## Ce-alloyed polar Pca2₁ ZrO2 with Ce on 6.25% of cation sites, (001) film under -3% biaxial strain, one quasirandom Zr30Ce2O64 supercell, lowest of the unconstrained polarization-reversal paths found, 32 f.u. reversed
PBEsol results
remark: not checked against measurements; the path passes a structure below both polar states
energy barrier to polarisation reversal, ΔEb: 29.3 meV per formula unit

## gas-phase dissociative ionization e⁻ + BMeBr → BMe⁺ + Br + 2 e⁻
PBE0-D3(BJ)//ωB97X-D3(BJ) results
remark: not checked against measurements
Eth (thermochemical, 0 K): 12.14 eV

## the gas-phase dissociation BCl(NH3) → BCl + NH3
CCSD(T)//ωB97X-D3(BJ) results
remark: not checked against measurements
energy required to break the bond at T = 0 K: 0.15 eV

## cyclic surface species cyclo[CCCHCHCH] on the mixed aluminum/rhodium-terminated RhAl(110) face
optB88-vdW//rev-vdW-DF2 results
remark: the same calculation in rev-vdW-DF2 missed its lab check
ΔE_form (ref. CH4(g) and H2(g)): 6.17 eV

## pristine Mo(110), MoCl5 adsorbed on a full inhibitor layer of 1-hexyne (bound by BuCCH → C6H9* + ½ H2; 5.9 per nm²), 1.54 nm² surface unit cell, gas-phase pressure of 10 Pa
transition-state theory on optB88-vdW//r²SCAN+rVV10 results
remark: not checked against measurements; the adsorbed precursor is ionized, so this holds only at about one per cell; with estimated vibrations
log10 of the equilibrium site occupancy (fraction of sites) by the intact molecule at 400 °C, neglecting reactions: -5.2

## α-quartz SiO2 (No. 154), vacancy–B defect pair (V_O–B_Si), charge 0, spin 1/2, about C1 symmetry, nucleus: Si with 3 O at 1.62 to 1.63 Å, with the most spin
DD-PBE0 on HSE06 geometries results
remark: the isotropic part lacks core polarization
isotropic hyperfine interaction with the ²⁹Si nucleus: -1182 MHz
axial spin-dipolar term b of the ²⁹Si A-tensor (A∥ = a_iso + 2b): -59.5 MHz

## Ir(CH2CHCH2)2(a) → Ir(CH2CHCH2)(CH2CHCH)(a) + H(a) on IrAl(110)-Al/Ir
harmonic transition-state theory on rev-vdW-DF2 results
remark: this method missed its lab check on barriers
log₁₀(k_−1/s⁻¹), reverse step, per site with θ = 1 for each reacting adsorbate, T = 300 °C: 3.1

## GaAs, interstitial Al atom, +3 charge state, excluding phonon scattering by free carriers
PBEsol (partly with r²SCAN force constants) + T-matrix and Boltzmann transport results
remark: the same calculation in r2SCAN missed its lab check on dopants that give free carriers; the defect's scattering is probably a little low
defect density threshold for 10% suppression of κph at T = 300 K: 1.2e+19 per cm³
defect density threshold for 50% suppression of κph at T = 300 K: 2.1e+20 per cm³